DFT results

## orthorhombic Ba7Tl3O2 (barium thallium oxide) [Cmmm, No. 65]
DFT (r2SCAN) results
formation energy: -1.23 eV/atom

## hexagonal ZrTiCSb [P-6m2, No. 187]
DFT (r2SCAN) results
unscreened plasma frequency: 4.59 eV
RMS Fermi velocity: 4.80 ×10⁵ m/s
ρ·λ: 11.8 ×10⁻¹⁶ Ω m²
minimum plasma frequency: 3.22 eV
Drude plasma energy (maximum over directions): 5.14 eV
product of resistivity and electron mean free path along the most favourable axis: 9.42 ×10⁻¹⁶ Ω m²

## monoclinic K3Dy2YO6 (potassium dysprosium yttrium oxide) [C2/m, No. 12]
DFT (r2SCAN) results
occupation n_3p per K atom: 6.0
occupied K 3p band center relative to the valence band maximum: -12.19 eV
occupation n_5d per Dy atom: 1.3
occupied Dy 5d band center relative to the valence band maximum: -1.61 eV
occupation n_4d per Y atom: 1.2
occupied Y 4d band center relative to the valence band maximum: -1.57 eV

## rhombohedral Mg2ZnWO6 (magnesium zinc tungsten oxide) [R3, No. 146]
DFT (r2SCAN) results
formation energy: -2.48 eV/atom

## tetragonal intermetallic Ta5Rh4Ir [P4/mmm, No. 123]
DFT (r2SCAN) results
interband contribution to ε2 at 0.5 eV: 40
interband contribution to ε2 at 0.75 eV: 23
interband contribution to ε2 at 1 eV: 16
interband contribution to ε2 at 1.25 eV: 13
interband contribution to ε2 at 1.5 eV: 13
interband contribution to ε2 at 2 eV: 24

## LaMnSbO [P4/nmm]
DFT (r2SCAN) results
average electron effective mass: 2.60 mₑ

## monoclinic Tl3PrY2Se6 (thallium praseodymium yttrium selenide) [C2/m, No. 12]
r²SCAN+rVV10 results
effective mass of holes along c*: 0.18 mₑ
hole effective mass along a: 0.42 mₑ
effective hole mass parallel to b: 0.42 mₑ

## IrSnP [P21/c]
DFT (r2SCAN) results
CIE L*: 66
CIE 1976 a* coordinate: 3
CIELAB b*: -5
CIELAB chroma C*: 6